{"formula": "monoclinic ZrO2", "case": "Zn_Zr center, charge -1, spin 1/2, about C1 symmetry, nucleus: O with 3 Zr at 2.07 to 2.18 Å, 2.39 Å from the atom with the most spin", "xc": "HSE06", "remark": "this charge is never the stable one", "smallest-magnitude principal value of the ¹⁷O hyperfine tensor [MHz]": -3.48, "¹⁷O A-tensor eigenvalue of intermediate magnitude [MHz]": -4.13, "principal component of A(¹⁷O) with the largest absolute value [MHz]": -86.1, "core contribution to the ¹⁷O Fermi contact term [MHz]": 23.3}
{"formula": "amorphous 1:2:1 indium-gallium-zinc oxide", "case": "H atom (neighbours Zn at 1.80 Å (which has 3 O), In at 1.80 Å (4 O); nearest O at 2.58 and 2.69 Å; H at 2.05 Å) at an O vacancy holding two H (charge 0; as two H on metals; the missing O was bonded to 1 In, 1 Ga and 1 Zn; nearest metals Zn at 1.8 Å, Ga at 2.1 Å, In at 2.6 Å, Ga at 3.1 Å and Ga at 3.2 Å)", "xc": "r2SCAN", "remark": "such values missed their lab check, which had only other elements; a learned potential made the glass", "²H quadrupole coupling C_Q (eQV_zz/h) [MHz]": 0.069, "electric-field-gradient (EFG) asymmetry η": 0.17}
{"formula": "pristine (110) facet of Cu", "case": "ordered monolayer of the amine C8H19N (R-NH2 → RNH2*, R = octyl), 5.58 molecules per nm², 1 per cell", "xc": "r²SCAN+rVV10 on rev-vdW-DF2 geometries", "remark": "not checked against measurements", "Φ_bare [eV]": 4.55}
{"formula": "SiO2/GaN structure with polar interfaces", "case": "N atom (bonded to 3 Ga at 1.93 to 1.98 Å and 1 Ge at 1.99 Å; bonded to the added Ge; 1.4 Å into the GaN from the interface at the Ga face (0001) of GaN) at a Ga dangling bond (backed by three N) with Ge in place of the Ga (charge 0; 0.4 Å into the GaN from the interface at the Ga face (0001) of GaN) in a stack", "xc": "r²SCAN ΔSCF on HSE06 geometries", "remark": "atoms' shifts narrowly missed their lab check; one small model of the interface", "N 1s CLS vs. the mean BE in the defect-free GaN interior [eV]": -0.43}
{"formula": "Zn4SeS3", "sg": "P-43m", "case": "interstitial O, an ordered alloy", "xc": "r²SCAN with HSE06 band edges", "remark": "a lower state may be missing; such peaks were too low in GaN", "peak photon energy emitted if electron capture by the +1 charge state is radiative [eV]": 2.25}
{"formula": "Ge(110) with a monolayer of H (one on each outermost Ge atom)", "case": "etch step (*Ge)(*GeH)2GeBr + H2O(g) → (*Ge)(*GeH)GeBr(OH) + *GeH2 (H2O breaking the Ge-Ge chain bond), 1.36 nm² cell", "xc": "r²SCAN+rVV10", "remark": "not checked against measurements", "pre-reaction adsorption energy (negative = favorable) [eV]": -0.23, "reaction energy ΔEr (product relative to isolated reactants) [eV]": 1.28}
{"formula": "a-HfO2 (6.7 F/nm²)", "case": "B atom (bonded to 3 Cl, and to O of the surface) of intact adsorbed BCl3, coverage 0.84 per nm²", "xc": "r²SCAN ΔSCF on r²SCAN+rVV10 geometries", "remark": "its lab check passed, but had no case like this; one small patch, and a learned potential made the glass; the surface is metastable, as it has a lower form", "binding energy Eb of the boron 1s level with respect to the vacuum level of the surface without adsorbates (calibrated to one measured line) [eV]": 198.56}
{"formula": "N2H4* → NH2NH* + H* step on the (0001) facet of Ru precovered with 2.9 TMM per nm²", "case": "1.02 nm² cell, tmm: trimethylenemethane", "xc": "harmonic transition-state theory on RPBE//rev-vdW-DF2", "remark": "the reactant is unbound in this method, so this means little", "log10 of the rate constant of the forward reaction in s⁻¹ at 200 °C": 7.9, "log10 of the rate constant of the forward reaction in s⁻¹ at 300 °C": 9.0, "log10 of the rate constant of the forward reaction in s⁻¹ at 400 °C": 9.8}
{"formula": "α-cristobalite SiO2(101) with 4.9 NH2 per nm²", "case": "band of the rock of CH3 bonded to C (mixed with the C-C stretch of CH3 bonded to C; the 2nd highest in wavenumber of 3 such; 3 modes per cell) at the reacting site after the step N-H* + Hf(NEtMe)4 → N-Hf(NEtMe)3* + HNEtMe, 1.6 nm² cell", "xc": "rev-vdW-DF2", "remark": "such values missed their lab check in r2SCAN+rVV10; one of several forms of this termination; the product may have lower forms", "harmonic freq. (intensity-weighted avg.) [cm-1]": 1044}
{"formula": "gas-phase proton-transfer reaction WO(NH2)2Cl2 + NH3 → WO(NH2)3Cl + HCl", "xc": "transition-state theory with Eckart tunneling on r²SCAN-D4//ωB97X-D3(BJ)", "remark": "the same calculation in ωB97M-V missed its lab check on rates", "log₁₀[k∞(100 °C)/(cm³ molec⁻¹ s⁻¹)]": -17.3, "log₁₀[k∞(200 °C)/(cm³ molec⁻¹ s⁻¹)]": -16.5, "log₁₀[k∞(300 °C)/(cm³ molec⁻¹ s⁻¹)]": -15.9, "log₁₀[k∞(400 °C)/(cm³ molec⁻¹ s⁻¹)]": -15.5}
{"formula": "the gas-phase protolysis Ti(N(CH3)2)2Cl2 + HCl → Ti(N(CH3)2)Cl3 + HN(CH3)2", "xc": "PW6B95-D3(BJ)//ωB97X-D3(BJ)", "remark": "the same calculation in ωB97M-V missed its lab check on activation energies", "activation enthalpy at 298 K relative to the separated reactants on the singlet surface [kJ/mol]": -10.2}
{"formula": "elementary step CH2CCH* + * → CH2CC* + H* on Ni2Al3(10-11) with Al termination", "xc": "harmonic transition-state theory on r²SCAN+rVV10//rev-vdW-DF2", "remark": "the same calculation in rev-vdW-DF2 missed its lab check on barriers", "log10 of the rate constant of the forward reaction in s⁻¹ at 200 °C": -2.3, "log10 of the rate constant of the forward reaction in s⁻¹ at 300 °C": 0.5, "log10 of the rate constant of the forward reaction in s⁻¹ at 400 °C": 2.4, "log10 of the reverse rate constant in s⁻¹ at 300 °C, per site at unit coverages": 3.7}
{"formula": "gaseous TiCl3(dmae)⁻", "case": "doublet, anion of: trichloro(2-dimethylaminoethoxo)titanium", "xc": "ωB97X-D3(BJ)", "Hirshfeld partial charge on titanium [e]": 0.30, "minimum Hirshfeld atomic charge q(Cl) [e]": -0.39, "maximum Hirshfeld partial charge among the Cl atoms [e]": -0.34, "Hirshfeld charge on the 2-dimethylaminoethoxo ligand [e]": -0.24, "Hirshfeld spin population on the Ti atom": 0.90, "Hirshfeld spin population on each Cl atom": 0.04}
{"formula": "wurtzite GaN", "sg": "P6_3mc", "case": "Mn_Ga–B_Ga, charge +1, spin 3/2, about C1 symmetry, nucleus: Ga with 4 N at 1.93 to 2.00 Å, 3.11 Å from the atom with the most spin", "xc": "r²SCAN on HSE06 geometries", "⁶⁹Ga quadrupole coupling constant [MHz]": 14.6, "net unpaired spin inside the atomic Voronoi polyhedron [electrons]": 0.010}
{"formula": "reaction Ni(CO)* → Ni* + CO* on Ni-terminated δ-Ni2Si(100) (axes b < a < c) precovered with 15.3 Si per nm²", "case": "1.05 nm² cell", "xc": "harmonic transition-state theory on optB88-vdW//rev-vdW-DF2", "remark": "the same calculation in rev-vdW-DF2 missed its lab check on clean surfaces' barriers; the barrier may be far too high, as the path may not begin at the reactant's lowest pose", "log10 of the rate constant of the forward reaction in s⁻¹ at 200 °C": 1.8, "log10 of the rate constant of the forward reaction in s⁻¹ at 300 °C": 3.6, "log10 of the rate constant of the forward reaction in s⁻¹ at 400 °C": 5.0}
{"formula": "otherwise H-terminated Si(110)", "case": "band of the antisymmetric deformation of GeH3 bonded to Ge (2 modes per cell) at the reacting site after the step GeH4(g) → GeH3* + H* (at two bonded surface atoms (bare Ge and bare Ge)), 1.3 nm² cell", "xc": "PBEsol", "remark": "not checked against measurements; the product may have lower forms", "infrared band strength per cell for out-of-plane polarisation [km/mol]": 2.4}